With PBEsol, we obtain for zinc silicon nitride (space group P3m1, #156) (+0.75% axial strain in the [11-20] direction) a strain-induced change in total energy of 0.391 meV atom⁻¹ and a uniaxial stress (tension positive) of 1.931 GPa.
Calculations on PtSnHfSe6 (space group R3, #146) (ε_biax = +2.4% in the (0001) plane, all other strains zero) with r2SCAN+D3(BJ) yield a strain-induced change in total energy of 11.52 meV atom⁻¹ and an average in-plane stress (σxx + σyy)/2 (tensile > 0) of 2.973 GPa.
With GFN1-xTB (tight binding), we obtain for ordered Ga0.25Al0.75P0.25As0.75 (space group Amm2, #38) (ε_biax = +1.5% in the (001) plane) a strain-induced change in total energy of 2.545 meV atom⁻¹ and an average in-plane stress (σxx + σyy)/2 (tensile > 0) of 1.210 GPa.
With PET-OMat-S (machine-learned potential), we obtain for Ca2SrF6 (space group P-31m, #162) (ε_biax = +1.6% in the (0001) plane) a strain-induced change in total energy of 1.923 meV atom⁻¹ and an average in-plane stress (σxx + σyy)/2 (tensile > 0) of 1.101 GPa.
Calculations on NaCl-type indium monoselenide (ε_biax = +0.75% in the (001) plane) with optB88-vdW (remark: doubtful: the k-mesh, or the interpolation on it, may be too coarse) yield a strain-induced change in total energy of 0.954 meV atom⁻¹ and an average in-plane stress (σxx + σyy)/2 (tensile > 0) of 0.593 GPa.
Calculations on GaSnAgF6 (space group P312, #149) (ε_biax = -3% in the (11-20) plane, all other strains zero) with PBEsol yield a strain-induced change in total energy of 11.32 meV atom⁻¹ and an average in-plane stress (σxx + σyy)/2 (tensile > 0) of -4.143 GPa.
Calculations on InAlAsSb (space group Pmm2) (+1.2% uniaxial strain along [010]) with PBEsol yield a strain-induced change in total energy of 0.930 meV atom⁻¹ and a uniaxial stress (tension positive) of 0.873 GPa.
With PBEsol, we obtain for SnSrK2Te4 (space group I-42m, #121) (-1.5% axial strain in the [100] direction) a strain-induced change in total energy of 0.745 meV atom⁻¹ and a uniaxial stress (tension positive) of -0.462 GPa.
With SevenNet-l3i5 (machine-learned potential), we obtain for CdZnSe2 (space group P-4m2) (-2% biaxial strain in the (001) plane) a strain-induced change in total energy of 3.322 meV atom⁻¹ and an average in-plane stress (σxx + σyy)/2 (tensile > 0) of -1.009 GPa.
Calculations on aluminum nitride (strained +2.25% in shear between [0001] and [11-20]) with PBEsol yield a strain-induced change in total energy of 1.843 meV atom⁻¹ and a tangential stress of 2.509 GPa.
Calculations on hcp titanium (ε_biax = +1.5% in the (10-10) plane) with PET-OMAD-S (machine-learned potential) yield a strain-induced change in total energy of 3.883 meV atom⁻¹ and an average in-plane stress (σxx + σyy)/2 (tensile > 0) of 2.186 GPa.
Calculations on Al6PAs2Sb3 (space group P3m1, #156) (ε_biax = +1.5% in the (0001) plane) with r²SCAN yield a strain-induced change in total energy of 5.144 meV atom⁻¹ and an average in-plane stress (σxx + σyy)/2 (tensile > 0) of 2.097 GPa.
With r²SCAN, we obtain for beta-HfMo2O8 (space group C2/c) (+3% uniaxial strain along [100], other dimensions held) a strain-induced change in total energy of 7.014 meV atom⁻¹ and a uniaxial stress (tension positive) of 5.638 GPa.
Calculations on 1T-vanadium disulfide (space group P-3m1, #164) (+2.4% axial strain in the [11-20] direction) with LDA (remark: doubtful) yield a strain-induced change in total energy of 5.367 meV atom⁻¹ and a uniaxial stress (tension positive) of 4.482 GPa.
Calculations on BaSrTe2 (space group R-3m) (+1.5% uniaxial strain along [11-20]) with r²SCAN yield a strain-induced change in total energy of 1.175 meV atom⁻¹ and a uniaxial stress (tension positive) of 0.616 GPa.
With r2SCAN+SOC, we obtain for CrB-type YGe (-3.6% uniaxial deformation along [100], cell otherwise fixed) (remark: doubtful) a strain-induced change in total energy of 15.56 meV atom⁻¹.